Computed values

DD-PBE0 on HSE06 geometries gives aluminum-site iron (FeAl) in AlN (charge +1, spin 2, about C3v symmetry, nucleus: N with 3 Al at 1.90 to 1.94 Å and 1 Fe at 1.91 Å, 1.91 Å from the atom with the most spin, mean of 3 alike) an isotropic ¹⁴N hyperfine coupling a of 4.48 MHz, an axial ¹⁴N hyperfine coupling b (A∥ = a + 2b) of 1.29 MHz, a quadrupole coupling eQVzz/h of ¹⁴N of 0.98 MHz and a net spin on the atom (in its Voronoi cell) of 0.143 electrons.